{"formula": "Cd2P3Cl", "sg": "C2/c, monoclinic", "xc": "r2SCAN meta-GGA", "electron density of states mass [m_e]": 0.60, "effective density of conduction states at 300 K [per cm³]": 1.2e+19, "distance to the next conduction band [eV]": 1.07, "hole mass [m_e]": 0.59, "hole density of states mass [m_e]": 0.90, "effective density of valence states at 300 K [per cm³]": 2.2e+19}
{"formula": "Mg2PSe", "sg": "Cmmm, orthorhombic", "xc": "r2SCAN meta-GGA", "theoretical least direct gap [eV]": 1.68}
{"formula": "SrPd4P2", "sg": "Cmmm, orthorhombic", "xc": "r2SCAN meta-GGA", "volume [Å³/atom]": 16.8}
{"formula": "SrIrZnGa2", "sg": "P4/mmm, tetragonal", "xc": "r2SCAN meta-GGA", "log moment slope with log volume": 3.11, "hydrostatic bulk modulus [GPa]": 84.7}
{"formula": "CsU(AsO4)2", "sg": "P-3m1, trigonal", "xc": "r2SCAN+U", "energy above hull [meV/atom]": 20, "density [g/cm³]": 4.39}
{"formula": "Cs2Cu3SnF12", "sg": "R-3m, rhombohedral", "xc": "r2SCAN meta-GGA", "bulk over shear modulus": 2.03, "longitudinal sound speed [km/s]": 3.82, "transverse sound speed [km/s]": 2.08, "mean sound speed [km/s]": 2.32, "Debye temperature [K]": 271, "minimum lattice thermal conductivity [W/(m K)]": 0.68}
{"formula": "La2Ni4GeSi3", "sg": "P-4m2, tetragonal", "xc": "r2SCAN meta-GGA", "colour CIELAB (L*)": 73, "colour CIELAB (a*)": -3, "colour CIELAB (b*)": 5, "colour CIELAB (C*)": 6}
{"formula": "Li5Au5Ge2", "sg": "R-3m, rhombohedral", "xc": "r2SCAN meta-GGA", "resistivity times mean free path along worst axis [×10⁻¹⁶ Ω m²]": 34.5}